Calculated properties

| formula | space group | case | method | remark | result |
|---|---|---|---|---|---|
| Zn3Al | C2/m | +2% biaxial strain in the (010) plane | DFT-PBEsol | doubtful | mean Fermi speed 13.32 10⁵ m/s |
| Al2RuPd | Fm-3m | on the lattice of Hf2RuPd | MS2 | doubtful | mean Fermi speed 3.963 10⁵ m/s |
| BaRuTe | P-6m2 | - | DFT-r2SCAN | doubtful | mean Fermi speed 3.013 10⁵ m/s |
| BaAgCuZn | R3m | - | DFT-r2SCAN | doubtful | mean Fermi speed 5.731 10⁵ m/s |
| ordered AlGe0.5Si0.5 | Cm | - | WC | doubtful | mean Fermi speed 8.804 10⁵ m/s |
| ordered LuTe0.5S0.5 | R3m | - | DFT-r2SCAN | - | mean Fermi speed 3.491 10⁵ m/s |
| Ru2ZrN | Cmmm | - | rev-vdW-DF2 | doubtful | mean Fermi speed 3.566 10⁵ m/s |
| SrPb2Bi | P4/mmm | +1.6% biaxial strain in the (110) plane | LDA (VWN) | - | mean Fermi speed 6.339 10⁵ m/s |
| SnTe (tin telluride) | P42/mmc | on the lattice of PtTe | DFT-HSE06 | - | mean Fermi speed 6.735 10⁵ m/s |
| TiSi | P4/mmm | on the lattice of TiAl | optB88-vdW | doubtful | mean Fermi speed 4.115 10⁵ m/s |
| TiIn | P21/m | - | MS2 | doubtful | mean Fermi speed 2.510 10⁵ m/s |
| Ta2NbIn | P4/mmm | - | WC | doubtful | mean Fermi speed 3.461 10⁵ m/s |
| ScIn2Al | P4/mmm | - | DFT-PBEsol | doubtful | mean Fermi speed 5.724 10⁵ m/s |
| Y2InGa | Amm2 | - | DFT-HSE06 | doubtful | mean Fermi speed 3.284 10⁵ m/s |
| PdAg | Pm-3m | - | OFR2 | - | mean Fermi speed 4.077 10⁵ m/s |
| AuPd | I41/amd | - | DFT (LDA) | doubtful | mean Fermi speed 3.238 10⁵ m/s |
| AgCu3 | Pmmm | - | DFT-PBEsol | doubtful | mean Fermi speed 9.350 10⁵ m/s |
| Ba2IrCu | R3m | -1.5% biaxial strain in the (0001) plane | DFT-HSE06 | doubtful | mean Fermi speed 3.195 10⁵ m/s |
| Sn2CuIn | P4/mmm | - | DFT-PBEsol | doubtful | mean Fermi speed 9.619 10⁵ m/s |
| TiPtNiZn | I-4m2 | -0.75% uniaxial strain along [100] | vdW-DF-cx | - | mean Fermi speed 1.717 10⁵ m/s; E_strained − E_unstrained 0.145 meV per atom; applied uniaxial stress (σ > 0 for tension) -0.490 GPa |
| InGaBi2 | Pmm2 | - | TASK | doubtful | mean Fermi speed 10.89 10⁵ m/s |
| GeSb (germanium antimonide) | Fm-3m | - | SCAN+rVV10 | doubtful | mean Fermi speed 15.03 10⁵ m/s |
| Pd2AgZn | P4/mmm | - | DFT-HSE06 | doubtful | mean Fermi speed 11.61 10⁵ m/s |
| L12 TiPd3 | - | - | DFT-HSE06 | - | mean Fermi speed 3.142 10⁵ m/s |
| RuCu3 | P-6m2 | - | mBEEF | doubtful | mean Fermi speed 4.740 10⁵ m/s |
| TaMoCo2 | Pmmm | - | DFT-HSE06 | doubtful | mean Fermi speed 4.654 10⁵ m/s |
| La2SrIn | P4/mmm | - | DFT-PBEsol | - | mean Fermi speed 1.967 10⁵ m/s; direction-averaged Drude plasma frequency 2.957 eV; ωp (basal plane) 3.353 eV; ħω_p,c 1.937 eV; mean ρ0 × λ over crystal directions 15.04 10⁻¹⁶ Ω m²; in-plane ρ0 × λ (⊥ c) 12.20 10⁻¹⁶ Ω m² |
| InBi (indium bismuthide) | P4/nmm | +1.6% biaxial strain in the (001) plane | rev-vdW-DF2 | - | mean Fermi speed 6.414 10⁵ m/s; average of the two in-plane principal stresses (tension taken as positive) 0.831 GPa |
| In2SnPb | I-4m2 | +2% uniaxial strain along [010] | DFT-HSE06 | doubtful | mean Fermi speed 10.58 10⁵ m/s; E_strained − E_unstrained 0.069 meV per atom |
| TiTaWGa | F-43m | - | SCAN+rVV10 | doubtful | mean Fermi speed 1.994 10⁵ m/s |
| ordered Hf0.5Zr0.5Mo | Fm-3m | - | DFT (LDA) | - | mean Fermi speed 4.568 10⁵ m/s |
| AuInAg2 | P4/mmm | - | DFT (LDA) | doubtful | mean Fermi speed 9.789 10⁵ m/s |